Computed values

HSE06 hybrid DFT run on (11-20) TiZr₂HfN₄ surface [#187], 7.7 Å thick finished: electron work function = 3.80 eV
HSE06 hybrid DFT run on Mo₂Ti₅C₇ [#166] finished: electronic DOS in a window of about ±0.4 eV centered on the Fermi energy = 0.198 states/eV per atom
HSE06 hybrid DFT run on Zn₂Cu₇Y₃ [#12], Sc_Y defect (16-fold site), substitution level 1/9 (remark: doubtful: it includes the strain energy of another functional's geometry) finished: substitutional energy = -0.06 eV
vdW-DF2 run on AgRbS₃, slab cut parallel to the (001) plane, thickness: approx. 10 Å, indexing: ordered cell, substitution: O for outermost S finished: IP = 4.54 eV
DFT (PBEsol) run on Hg₃AsS₄Br [#186], In_Hg defect, substitution level 1/12 (remark: doubtful) finished: total magnetic moment per cell = 0.102 μB, maximum atom-resolved spin moment = 0.022 μB
r2SCAN meta-GGA run on AlIn₃Sc₂N₆ [#157] finished: unit-cell parameter a = 6.021 Å, unit cell dimension c = 5.453 Å
r2SCAN meta-GGA run on Al₅Co₂Ti₄ [#10] finished: heat of formation = -0.41 eV per atom
DFT-LDA run on ZrTeHI [#160], 2D form, 1L (remark: doubtful) finished: EA = 3.08 eV